DFT results

## clean (110) surface of tungsten, MoCl5 adsorbed on a full inhibitor layer of hexafluoroacetylacetone (enol) (bound by Hhfac → C5HO2F6* + ½ H2; 2.0 per nm²), 1.48 nm² cell
r²SCAN+rVV10 results
d(Cl_ads–W_surf), shortest: 2.50 Å
d(Mo_ads–W_surf), shortest: 2.63 Å
precursor Mo height above the top non-hydrogen atom of the undisturbed layer: -2.1 Å
q_Bader of the adsorbed molecule: -1.57 e